DFT results

Compound  Space group  System  Functional  Remark  Surface energy per unit area [J m-2]
CuMgCdInSe₄(1 1 0) slab  I-4  -  r2SCAN+rVV10  -  0.68
Bi₂Tc₂O₇(1 0 0) slab  Ima2  -  r²SCAN  may be polar  1.33
gamma-In₂Se₃(11-20) slab  -  -  r2SCAN+rVV10  -  0.49
ordered Hg₀.₂₅Zn₀.₇₅Se(1 0 2) slab  I-42m  -  r2SCAN+rVV10  -  0.47
VCrMn4Co6B6  Pm  (102) surface  r²SCAN  -  3.13
Fe₉Si(1 0 1) slab  P4/mmm  -  r²SCAN  -  2.39
Ba₂GeS₄(0 0 1) slab  Pnma  -  r²SCAN  -  0.24
NaLi₃Hg₂O₄(1 0 1) slab  C222  -  r²SCAN  -  0.30
TiMo₄Mn₃(11-20) slab  R-3m  -  r²SCAN  -  2.34
PbPdSe(2 1 0) slab  P2₁3  -  r²SCAN  -  0.56
orthorhombic BaSi₂(0 1 0) slab  -  -  r²SCAN  -  0.54
MnSi  P21/c  (012) surface  r²SCAN  -  1.56